Simulation summary

## YZnGa (space group Imm2)
LDA results
remark: doubtful: it includes the strain energy of another functional's geometry
energy relative to the P63/mmc structure: 7.39 meV/atom

## IrSn (space group Pm-3m, No. 221)
RPA@r2SCAN results
energy relative to the P63/mmc structure: 326.2 meV/atom